Crystal, Space group, System, Theory, Remark, Result
AuK₃Se₂, #167, "neutral vacancy on the K sublattice (VK), 24-atom cell", LDA, -, total magnetic moment per cell 0.953 μ_B; largest on-site spin moment 0.130 μ_B
MoVCrO₇, #2, "substitutional Ti impurity at the Cr site (Ti_{Cr}), 1 in 4", PBEsol, -, total magnetic moment per cell 8 μ_B; largest on-site spin moment 2.215 μ_B
hafnium pyrovanadate, #205, "substitutional C impurity at the O site (C_{O}) (next to 2 V), 1 in 28", optB88-vdW, -, total magnetic moment per cell 2 μ_B
GaMnCu₂Se₄, #121, "neutral Ga on the Cu site (GaCu), 32-atom cell", HSE06, -, total magnetic moment per cell 18 μ_B; largest on-site spin moment 4.438 μ_B
NaLaHf2O6, Imm2, "Sb substituting for Hf, 1 in 8", PBEsol, doubtful, total magnetic moment per cell 0.110 μ_B; largest on-site spin moment 0.022 μ_B
orthorhombic AgCNS, -, "substitutional Fe impurity at the Ag site (FeAg), 1 in 8", rVV10+U+SOC, -, total magnetic moment per cell 2.999 μ_B; largest on-site spin moment 2.762 μ_B; largest orbital moment magnitude on any atom 0.083 μ_B
CuRaB₂O₅, #5, "substitutional Cr impurity at the Cu site (CrCu), 1 in 6", r2SCAN+rVV10, -, total magnetic moment per cell 9 μ_B; largest on-site spin moment 3.138 μ_B
NaFrH₂, #129, "neutral vacancy on the H sublattice (VH) (4-fold site), 32-atom cell", PBEsol, -, total magnetic moment per cell 1 μ_B; largest on-site spin moment 0.013 μ_B
Sc2Ni2O7, Fd-3m, "Co substituting for Ni, 1 in 8", N12, -, total magnetic moment per cell 0.999 μ_B; largest on-site spin moment 0.714 μ_B
Zn3Ta2O8, C2/c, "Sb substituting for Zn (site 2 of 2), 1 in 6", r2SCAN, -, total magnetic moment per cell 1 μ_B; largest on-site spin moment 0.150 μ_B
Ba3Cr2S6, R-3c, "Sr substituting for Ba, 1 in 12", r2SCAN, not the ground state, total magnetic moment per cell 24 μ_B; largest on-site spin moment 2.999 μ_B
K2MgC2O6, R-3m, "Al substituting for C, 1 in 8", vdW-DF-C09, "doubtful: the moment doesn't fit the electron count, so bands are partly filled on this k-mesh", total magnetic moment per cell 0.556 μ_B; largest on-site spin moment 0.096 μ_B
wurtzite aluminum nitride, -, "substitutional Li impurity at the Al site (LiAl), 1 in 36", PBEsol, -, total magnetic moment per cell 2 μ_B; largest on-site spin moment 0.301 μ_B
stannite-type SnCdCu₂Te₄, -, "substitutional Fe impurity at the Cu site (FeCu), 12.5% Fe", r2SCAN, -, total magnetic moment per cell 3.074 μ_B; largest on-site spin moment 3.015 μ_B
Cd3Hg2ZnSe6, Pm, "Sb substituting for Se (site 5 of 6), 1 in 12", r2SCAN+D3(BJ), "doubtful: the moment doesn't fit the electron count, so bands are partly filled on this k-mesh", total magnetic moment per cell 0.764 μ_B; largest on-site spin moment 0.205 μ_B
RbKSb2S4, C2, "Ge substituting for Sb (site 2 of 2), 1 in 8", r2SCAN, -, total magnetic moment per cell 1 μ_B; largest on-site spin moment 0.198 μ_B